| Formula | Space group | System | Theory | Remark | Result |
|---|---|---|---|---|---|
| free-standing (001) slab of monoclinic (P21/c) ZrO$_2$ with 6 cation layers | - | 2×1 cell, bare, 1 Be on Zr sites and 1 O vacancy per 54 Å² cell, dopants in the middle layers | r2SCAN on r2SCAN+rVV10 geometries | not checked against measurements; the doped film is only metastable | Be incorporation energy per Be (wurtzite BeO in, monoclinic ZrO$_2$ out) 2.419 eV per Be; absolute change in vacuum-level offset upon doping 0.27 eV |
| interstitially incorporated Rh in amorphous Si$_2$N$_2$O | - | charge q = +3, E$_F$ − E$_{VBM}$ = E$_g$/2, mean of the per-cell minimum-energy sites | DD-PBE0 on r2SCAN geometries | not checked against measurements; a learned potential made the glass; the guest binds to a flaw of the glass in some cells | solution energy relative to a free Rh atom 2.79 eV |
| reaction Co(tmeda)Cl* + Al(CH3)3Cl* → Co(tmeda)(CH3)Cl* + Al(CH3)2Cl* on Co(0001) | - | tmeda: tetramethylethylenediamine | harmonic transition-state theory on rev-vdW-DF2 | this method missed its lab check on barriers; a pose with a barely broken bond is lower; a bond is so stretched that an adsorbate may be little more than its pieces; the barrier may be far too high, as the path may not begin at the reactant's lowest pose; the path's real top is probably higher; only an estimate, as no saddle converged; a reactant or product has no intact minimum | log10 of the forward rate constant in site⁻¹ s⁻¹ at 200 °C and unit coverages 0.0; log10 of the forward rate constant in site⁻¹ s⁻¹ at 300 °C and unit coverages 2.0; log10 of the forward rate constant in site⁻¹ s⁻¹ at 400 °C and unit coverages 3.3 |
| reaction RuCp2* → Ru(Cp)* + (Cp)* on Al-terminated RuAl(100) precovered with 14.9 Al per nm² | - | surface cell area 1.61 nm² | rev-vdW-DF2 | this method missed its lab check on clean surfaces' barriers; the layer is metastable; DFT didn't follow the whole path | forward barrier E$_a$,fwd, referenced to the adsorbed reactant 0.11 eV; transition-state energy relative to the gas-phase reactant -0.57 eV |
| cubic titanium carbide | Fm$\bar{3}$m, No. 225 | Ga$_{C}$ | r²SCAN | - | Bader charge on Ga -0.52 e; atomic magnetic moment of gallium 0 Bohr magnetons; trace of the relaxation volume tensor 11.8 Å^3; closest Ga-Ti contact 2.38 angstrom; closest Ga-C contact 3.07 angstrom |
| MgO | Fm-3m | Li on Mg's site next to Li on Mg's site, charge -1, spin 1/2, about C2v symmetry, nucleus: O with 4 Mg at 2.09 to 2.13 Å and 2 Li at 2.33 to 2.34 Å, with the most spin | HSE | HSE06, which gave the structure, may spread the hole too far | ¹⁷O HFC principal value A$_{ii}$ (lowest in magnitude) 70.8 MHz; intermediate-magnitude principal value of the ¹⁷O hyperfine tensor 70.9 MHz; principal component of A(¹⁷O) with the largest absolute value -257 MHz; A$_{iso}$^core(¹⁷O) 91.9 MHz |
| gas-phase reaction BCl$_2$NH$_2$ + NH$_3$ → BCl(NH$_2$)$_2$ + HCl | - | - | ωB97M-V//ωB97X-D3(BJ) | - | Eckart tunnelling correction κ for the highest-energy TS at 100 °C 1.1; Eckart tunnelling correction κ for the highest-energy TS at 200 °C 1; Eckart tunnelling correction κ for the highest-energy TS at 300 °C 1; Eckart tunnelling correction κ for the highest-energy TS at 400 °C 1 |
| Th diffusion along the coincidence interface of Ir(111) with bcc Ta(110) | - | 6:5 coincidence cell, rotation angle 19.5°, Ta strained by 0.8% and -1.3% | GGA-PBEsol | the same calculation in r2SCAN missed its lab check; an idealized interface; may depend on the cell's width | activation enthalpy of diffusion in the [$\bar{1}$01] direction, including any defect formation enthalpy 2.55 eV; activation enthalpy of diffusion in the [1$\bar{2}$1] direction, including any defect formation enthalpy 2.55 eV; change in diffusion activation energy from bulk to boundary (direction of lowest activation energy) -0.83 eV; activation energy in the easiest direction minus the bulk value, plus the segregation energy -1.57 eV |
| Ge–Se bond cleavage in GeH$_2$(OH)-SeGeH$_3$ (a cluster model of GeSe) by H$_3$PO$_4$ in aqueous solution | - | microsolvated by 3 additional H2O, c(etchant) = 1 mol/L, direct path without an adduct | PBE0-D3(BJ)/SMD//B3LYP-D4 | this method missed its lab check | G(reactant complex) − G(separated reactants) at 25 °C 7.6 kJ mol⁻¹; ΔG of the product complex vs. separated reactants (25 °C) 43.4 kJ mol⁻¹ |
| Zn-substituted GaSb (F-43m, Ga-site dopant fraction 6.25%, dopant concentration 1.1×10²¹ cm⁻³) | - | neutral dopants in a periodic supercell, lattice constants fixed at the undoped r2SCAN+rVV10 values, without SOC | r²SCAN | the same calculation in HSE06 missed its lab check | calculated band-gap change ΔE$_g$ for jellium hole doping of the pure host to the same carrier concentration 0.001 eV; increase in the optical gap ΔE$_g$,opt (undoped host, equal hole density in jellium) 0.710 eV; hole optical effective mass (undoped host, same hole concentration, jellium background) 0.350 m0; bare plasma energy of the undoped host with the same number of holes in jellium 2.08 eV |
| α-quartz germanium dioxide | P3$_1$21, No. 152 | interstitial Sn diffusion, path: the lowest for long-range travel along one line, charge +4 | r²SCAN | depends on the cell's size; a rival form or path lies close; not checked against measurements | volume of migration, defined as +∂E$_m$/∂p 4.0 Å^3; dE_m/dε for in-plane biaxial strain, (001) plane (ε > 0 in tension) -13 meV/%; min. dE_m/dε over orientations (uniaxial stress ∥ [100], tensile ε > 0) -36 meV/%; (∂E$_m$/∂ε)_max over orientations, uniaxial stress along [100], tension positive 12 meV/% |
| amorphous In-Zn oxide (In:Zn = 2:1) | - | In atom (bonded to 5 O and 1 H; to 5 O without the defect; 2.03 Å from the defect) at interstitial H (charge -1; as H on metal; nearest metals In at 1.9 Å, In at 2.0 Å, Zn at 2.5 Å, Zn at 2.8 Å and In at 3.0 Å) | r²SCAN | such values missed their lab check, which had only other elements; a learned potential made the glass; usually not the lowest form at this charge | C_Q (e²qQ/h) of ¹¹⁵In 133 MHz; EFG asymmetry parameter η 0.63 |
| initially bare NbN(100), after replacing 10.3 N per nm² by O | - | reaction N(surface) + H2O(g) + 1/2 H2(g) → O(surface) + NH3(g), 0.78 nm² cell | RPBE//r2SCAN+rVV10 | not checked against measurements; a rebuilt layer, which a real surface needn't reach | avg. reaction energy, zero to current coverage -0.51 eV; avg. reaction energy, initial coverage 7.7 nm⁻², final coverage as stated -0.46 eV |
| PtAl | P213 | free-standing 1.22 nm thick (100) film, 10 atomic layers, both faces Al/Pt-terminated and cut 0.92 Å above the next Al/Pt layer, with 4.2 N atoms/nm² adsorbed in an ordered layer on the top face, 300 K, current along the less conductive in-plane <100> axis | r²SCAN | not checked against measurements; the adsorbed layer is unstable against desorbing as molecules | width-normalised ballistic conductance for a chemical potential shift of -0.2 eV 3.38 G₀/nm; width-normalised ballistic conductance for a chemical potential shift of -0.1 eV 3.24 G₀/nm; width-normalised ballistic conductance for a chemical potential shift of +0.1 eV 3.28 G₀/nm; width-normalised ballistic conductance for a chemical potential shift of +0.2 eV 3.87 G₀/nm |
| the reaction Ir(EtCp)(cod)* → Ir(cyclo[CCH2CH2CHCHCH2CH2CH])(EtCp)* + H* on Ir(211) precovered with 1.1 (EtCp) per nm² | - | 1.82 nm² cell, cod: 1,5-cyclooctadiene | rev-vdW-DF2 | the barrier may be far too high, as the path may not begin at the reactant's lowest pose; the layer rearranges into a higher form than its reference, and a lower one may exist; the search may have missed a lower arrangement of the layer | breaking C-H bond distance at the TS 1.43 angstrom; absolute value of the transition-state imaginary frequency, frozen slab 572 cm-1; net charge on the adsorbate at the saddle point (Bader partitioning) -0.23 e; ZPE correction to the forward barrier -0.09 eV |
| bond cleavage in Ti(CH$_3$)Cl$_3$* giving Ti(CH$_2$)Cl$_3$* + H* on Si-terminated C54-TiSi$_2$(111) after preadsorption of 10.3 Cl atoms nm⁻² | - | surface cell area 1.36 nm² | rev-vdW-DF2 | this method missed its lab check on clean surfaces' barriers; the layer has a lower arrangement that the search missed; the surface itself rearranges; counts from the reactant's rearranged layer; the top may be too high, as its layer is in a higher form than the reactant's; may include a further rebuilding of the surface; the clean surface was searched harder than the layer; it binds differently on the clean surface | transition-state energy relative to that on the clean surface, both referenced to the gas phase 1.58 eV |